Simulation summary

PBEsol predicts that the (110) face of ordered FrBr₀.₄I₀.₆ (C2/m) (10.1 Å slab) has a CBM depth below vacuum of 1.8 eV.

HISS gives the (11-20) surface of BaMg2Au (R3m) (7.2 Å film) a work function of 2.5 eV.

r2SCAN gives the (100) face of ordered AgTe₀.₅S₀.₅ (Cmc2₁) (8.9 Å slab) a CBM depth below vacuum of 4.0 eV.

PBEsol predicts that Al_Mg[0] in Mg₃Y₃PtCuAl (P3) (27-atom simulation cell) has an electronic DOS in a window of about ±0.4 eV centered on the Fermi energy of 0.657 states/eV per atom.

r2SCAN gives the (100) face of V₁₀Mn (C2/m) (20.6 Å slab) a work function of 3.9 eV.

PBEsol gives the (110) face of YScInAl (F-43m) (7.5 Å slab) an electronic DOS in a window of about ±0.2 eV centered on the Fermi energy of 1.169 states/eV per atom.

r2SCAN gives CuTaVO₆ (P1) (remark: not the ground state; doubtful) a directional harmonic mean hole mass ⟨1/mh*⟩⁻¹ of 1.088 m0.

r2SCAN gives the (110) face of Zr₅VRu₄ (P4/mmm) (9.1 Å slab) (remark: doubtful) a ⟨dNN⟩ of 2.734 angstrom, a distance between the top and bottom atomic planes of the slab of 7.074 angstrom and a shortest interatomic distance d_min of 2.657 angstrom.

PET-OMat-S (machine-learned potential) gives Cu_Mg (site 2 of 2) in ordered Mg₀.₆₂₅Zn₀.₃₇₅O (I4/mmm) (site fraction 1/10) a substitution energy of 4.7 eV.

PBEsol+DMFT gives LaNi2SbN (Cmcm) a max. long-lived d moment (PM state) of 0.096 Bohr magnetons, an instantaneous d-shell moment (maximum over sites) of 1.036 Bohr magnetons and an effective mass enhancement of 1.392.

mBEEF gives Fe substituting for V (site 3 of 3) in Ta4V3Rh (P4/mmm) (1 in 12) an electronic DOS in a window of about ±0.4 eV centered on the Fermi energy of 0.975 states/eV per atom.

LDA gives Mg_Mn[0] (site 1 of 2) in MgMn₂P₂O₈F₂ (P1) (30-atom simulation cell) a net magnetic moment of the simulation cell (spin only) of 11 Bohr magnetons and a largest on-site spin moment of 3.493 Bohr magnetons.